compound & case & functional & remark & result \\
\hline
H interstitial in an amorphous Ga-Zn mixed oxide (Ga:Zn = 1:1 by moles of metal) & 162-atom sample no. 8, Fermi level at the conduction band minimum, against ½H2 & r2SCAN & a learned potential made the glass; not checked against measurements & site-minimum formation energy, charge +1 -0.69 eV; formation energy at the most stable site in charge state -1 (hydride only at charge -1) 0.63 eV; defect formation energy at the lowest-energy site (q = -1, OH beside two trapped electrons) 0.84 eV \\
interstitial H in amorphous In-Ga-Zn oxide (In:Ga:Zn = 1:4:1) & 174-atom sample no. 7, Fermi level at the conduction band minimum, against ½H2 & HSE06 (relaxed in HSE06) & a learned potential made the glass; not checked against measurements; includes a lasting rearrangement of the glass & defect formation energy at the lowest-energy site (q = -1, OH beside two trapped electrons) 0.41 eV \\
an O vacancy in amorphous In-Ga-Zn oxide (In:Ga:Zn = 2:3:1) & 174-atom sample no. 4, Fermi level at the conduction band minimum, against ½O2 & r2SCAN & a learned potential made the glass; not checked against measurements; corrected for the glass's own relaxation & site-minimum formation energy, charge +2 2.00 eV \\
interstitial H in amorphous In-Zn oxide (In:Zn = 2:1) & 168-atom sample no. 5, Fermi level at the conduction band minimum, against ½H2 & HSE06 (relaxed in HSE06) & a learned potential made the glass; not checked against measurements; includes a lasting rearrangement of the glass & defect formation energy at the lowest-energy site (q = -1, OH beside two trapped electrons) 0.23 eV \\
V_O in a-In-Ga-Zn-O (In:Ga:Zn = 2:1:2) & 161-atom sample no. 1, Fermi level at the conduction band minimum, against ½O2 & DD-PBE0 & a learned potential made the glass; not checked against measurements & site-minimum formation energy, charge +2 2.46 eV; site-minimum formation energy, charge 0 2.69 eV \\
interstitial hydrogen in amorphous In$_2$O$_3$ & 180-atom sample no. 7, Fermi level at the conduction band minimum, against ½H2 & HISS & a learned potential made the glass; not checked against measurements; corrected for the glass's own relaxation & site-minimum formation energy, charge +1 -0.55 eV \\
V_O defect in amorphous Ga-Zn oxide, Ga/Zn = 5/1 & mean over samples, Fermi level at the conduction band minimum, against ½O2 & HSE06 (relaxed in HSE06) & a learned potential made the glass; not checked against measurements & site-minimum formation energy, charge +2 3.51 eV; site-minimum formation energy, charge 0 2.75 eV \\
interstitial H in amorphous In-Ga-Sn oxide (In:Ga:Sn = 4:1:1) & 155-atom sample no. 1, Fermi level at the conduction band minimum, against ½H2 & r2SCAN & a learned potential made the glass; not checked against measurements & site-minimum formation energy, charge +1 -1.63 eV; formation energy at the most stable site in charge state -1 (hydride only at charge -1) 1.22 eV \\